{"formula": "amorphous InGaZnO4", "case": "In atom (bonded to 5 O; 2.92 Å from the defect) at interstitial H (charge +1; as a hydroxyl; nearest metals Zn at 2.4 Å, Ga at 2.5 Å, In at 2.8 Å, In at 2.9 Å and Zn at 2.9 Å)", "xc": "LAK on r2SCAN geometries", "remark": "such values missed their lab check, which had only other elements; a learned potential made the glass; includes a lasting rearrangement of the glass", "quadrupole coupling C_Q of ¹¹⁵In [MHz]": 297}